A Ga atom (bonded to 4 O; 2.95 Å from the defect) at an O vacancy (charge 0; the missing O was bonded to 1 Ga and 2 Zn; nearest metals Ga at 1.4 Å, Zn at 1.8 Å, Ga at 2.9 Å, Zn at 3.1 Å and Ga at 3.8 Å) in InGaZnO4 (amorphous, low density, 5.53 g/cm³) was studied in HSE06 on r2SCAN geometries (remark: such values missed their lab check; a learned potential made the glass; the sign means little, as η is near 1), where its nuclear quadrupole coupling constant C_Q of ⁷¹Ga equals -7.2 MHz.